According to r2SCAN, vacancy-mediated migration of gold in AlRh [Pm3̄m] (Rh-substitutional, in a pair with V_Rh, rich limits at Δμ_i = 0 or zero vacancy formation energy, whichever is reached first, without other compounds) (remark: this method missed its lab check; an upper bound; diffusion in real samples may be far faster) has a Q with thermal equilibrium vacancies (Rh-rich limit) of 5.02 eV and a Q with thermal equilibrium vacancies (Al-rich limit) of 3.24 eV. According to r2SCAN ΔSCF on r2SCAN+rVV10 geometries, a C atom (bonded to H, C and S, and to Ta of the surface; one of 2 alike) of intact adsorbed thiophene on clean (100) facet of the cubic polymorph of TaN (distorted structure) (θ = 0.65 nm⁻²) (remark: not checked against measurements; the thin slab distorts; the surface is metastable, as it has a lower form; the slab is probably too thin, so it may be 0.4 eV off) has a core-level C 1s binding-energy shift (relative to C bonded to H, C and S in gaseous thiophene, after adding the adsorbate-free surface's work function) of -2.79 eV, an initial-state part of the C 1s shift (relative to C bonded to H, C and S in gaseous thiophene, after adding the adsorbate-free surface's work function) of -0.27 eV and a final-state (screening) part of the C 1s shift (relative to C bonded to H, C and S in gaseous thiophene, after adding the adsorbate-free surface's work function) of -2.52 eV. According to DD-r2SCAN, a pair made of a vacancy on the gallium sublattice and a germanium substitutional on gallium in GaN (total magnetization (μB): 1 for q = -1, 0 for q = -2) has a mass-weighted displacement ΔQ between charge states -1 and -2 of 1.63 amu^½ Å and a largest single-atom relaxation between charge states -1 and -2 of 0.10 Å. At the LAK on r2SCAN geometries level, an O atom (bonded to 1 In and 2 Ga; 3.06 Å from the defect) at an O vacancy (charge 0; the missing O was bonded to 1 In and 2 Ga; nearest metals Ga at 1.5 Å, Ga at 1.7 Å, In at 2.2 Å, Ga at 3.5 Å and Ga at 3.6 Å) in non-crystalline In-Ga oxide of metal composition In:Ga = 1:5 (remark: such values missed their lab check; a learned potential made the glass) shows a ¹⁷O quadrupole coupling constant (C_Q) of 4.98 MHz.